Computed values

dicobalt hexacarbonyl tert-butylacetylene adsorbed on clean W(110), intact molecule, surface coverage 0.67 nm^-2 by vdW-DF2 (remark: partly dissociated, with a bond stretched by over 18%) → length of the shortest adsorbate-to-surface Co-W bond 2.59 Å